Computed values

When a Zn atom (with a share of the trapped electrons; neighbours O at 1.91, 2.00 and 2.12 Å; nearest metal In at 2.63 Å; 4.03 Å from the defect) at interstitial H (charge -1; as a hydroxyl; nearest metals Zn at 2.4 Å, In at 2.7 Å, Ga at 3.0 Å, Zn at 3.4 Å and Zn at 4.0 Å) in a-InGaZnO<sub>4</sub> (low density, 4.75 g/cc) is calculated with HSE06 ΔSCF on r2SCAN geometries (remark: not checked against measurements; a learned potential made the glass; metals trap two of the electrons, and in HSE06 such forms are almost never as stable as charge +1; includes a lasting rearrangement of the glass; without the cell's charged background, about 0.2 eV higher per unit of positive charge), the core-level Zn 2p binding-energy shift (relative to its element's mean in the defect-free film) is -0.14 eV.